formula	symmetry	case	method	remark	E_f [eV atom⁻¹]
BaSr3In4P4	I4mm	-	SCAN+rVV10	doubtful: it includes the strain energy of another functional's geometry	-0.85
Nb5VMo6Si4	#5	-	r2SCAN+D3(BJ)	-	-0.47
La3Pt4Ge2	#12	-	r²SCAN	doubtful: it includes the strain energy of another functional's geometry	-1.17
Cs2Cu2CrTe4	C2/m	-	AM05	doubtful: it includes the strain energy of another functional's geometry	-0.41
ordered AgInTe1.75Se0.25	#1	-	LDA	doubtful: it includes the strain energy of another functional's geometry	-0.08
ordered Mg0.5Zn0.5Sc2Se4	#216	-	PET-MAD-S 1.6 (machine-learned potential)	-	-1.75
Zr2Rh2In	#127	-	HSE06	doubtful: it includes the strain energy of another functional's geometry	-0.90
ordered MoSe0.5Te1.5	#10	2D form, 1 layer	MS-PBEl	doubtful: it includes the strain energy of another functional's geometry	-0.37
Ti2VFe	#123	-	HSE06	doubtful: it includes the strain energy of another functional's geometry	0.09
Ga3Al4N7	#166	-	LDA	doubtful: it includes the strain energy of another functional's geometry	-1.26
Nb2SnO6	C2/c	-	HSE06	-	-2.43
Ca4S3	R-3m	-	HSE06	doubtful: it includes the strain energy of another functional's geometry	-1.96